C15 NbCr2 in Fd-3m, uniaxially strained by +2.4% along [110] / SCAN / electronic density of states near the Fermi level (within about 0.2 eV): 1.039 states/eV per atom
InGa3AsSb3 in Cm, external pressure of 3 GPa / r2SCAN+SOC / electronic density of states near the Fermi level (within about 0.2 eV): 0.353 states/eV per atom